First-principles data

Formula; Case; Functional; Remark; ΔE_seg for the lowest-energy segregation site, bulk RuAl substitutional reference (negative = attractive) [eV]
Mn substituting for Al at the Σ3 (111)[1-10] symmetric tilt grain boundary in CsCl-type RuAl; one solute atom per 0.62 nm²; PBEsol; not checked against measurements; 0.05